DFT results

AlSb (F-43m), interstitial hydrogen at the 30° Shockley partial with an aluminum core, Burgers vector 1/6⟨112⟩, line along ⟨110⟩, glide plane (111), core structure: glide set, with its core atoms paired along the line, one defect per 17.5 Å of line / r2SCAN / nearest-neighbor distance of H in bulk, q = -1: 1.84 Å / Löwdin partial charge of H in the bulk for the -1 charge state: -0.22 e